Calculated properties

triclinic As2CdGeRb (No. 2), (010)-oriented surface, d_slab = 15.6 Å by GGA-PBEsol -> conduction band minimum below the vacuum level 2.92 eV
monoclinic AsHSr (No. 11), neutral missing Sr atom (V_{Sr}), 48-atom cell, chemical potentials of the pure elements by DFT-LDA (remark: doubtful: it includes the strain energy of another functional's geometry) -> ΔEf 4.89 eV
tetragonal Ge3Ni2Zr (No. 139) by GGA-PBEsol -> formation energy -0.56 eV atom⁻¹
orthorhombic CuPt2W (No. 65) by AM05 -> theoretical bandgap energy 0.00 eV
1T-S2Ta, Ga atom occupying a Ta lattice site (Ga_{Ta}), 1 of 9 replaced by r2SCAN+D3(BJ) -> ΔE_sub 1.97 eV
tetragonal GaNi3Pt4 (No. 139), (100)-oriented surface, d_slab = 5.8 Å by HSE12s -> theoretical bandgap energy 0.00 eV
MgNb2Ir2 (P4/mbm) by r2SCAN meta-GGA -> formation energy -0.46 eV atom⁻¹
cubic AgRa2ReS6 (No. 225) by PET-MAD-S 1.6 (machine-learned potential) -> G_VRH 14.86 GPa, Young's modulus E in the Hill approximation 40.89 GPa, second-order elastic constant C11 70.95 GPa, second-order elastic constant C12 46.88 GPa, second-order elastic constant C44 17.11 GPa, maximum zone-centre vibrational frequency of the computational cell 398.5 cm^-1